Calculated properties

At the HSE06 hybrid DFT level, Ti4Al3 (space group P6/mmm, #191) (applied [1-100]–[0001] shear of +4.5%) shows a density of states within about 0.2 eV of the Fermi level of 0.397 states/eV per atom, an energy relative to the unstrained cell of 10.50 meV/atom and a shear stress of 4.607 GPa.
At the DFT (PBEsol) level, RhCu (space group P4/nmm, #129) shows a density of states within about 0.2 eV of the Fermi level of 1.008 states/eV per atom, a mean Fermi velocity of 2.906 10⁵ m/s, a Drude plasma energy (mean over directions) of 4.889 eV, a Drude plasma energy (in the basal plane) of 4.989 eV, a Drude plasma energy (along c) of 4.683 eV and a resistivity times mean free path, ρλ (mean over directions) of 8.267 10⁻¹⁶ Ω m².